Calculated properties

formula; symmetry; case; theory; DOS within ~0.4 eV of EF [states/eV per atom]
GaSi2Ta5; I4/mcm; neutral Si-on-Ga antisite (SiGa), 32-site supercell; optB88-vdW; 0.302